Calculated properties

* C3 Ge3 Hf1 Si5 (Pm, #6): DFT-PBEsol mean radius of the first coordination shell around the hafnium site 2.275 Å
* Ba1 Hf2 O5 (C2/m, #12): DFT-PBEsol mean radius of the first coordination shell around the hafnium site 2.084 Å